First-principles data

B1 plutonium monoantimonide by BEEF-vdW → density of states N(E) averaged over approximately E_F ± 0.4 eV 3.228 states/eV per atom, near-E_F spin polarization 90.92 %, maximum atom-resolved spin moment 5.140 Bohr magnetons; vs experiment: ordered moment 0.63 μB (for Pu)
tetragonal AuCo2Zr2 (No. 127), neutral vacant Co site, 30-atom simulation cell by HSE → density of states N(E) averaged over approximately E_F ± 0.4 eV 0.646 states/eV per atom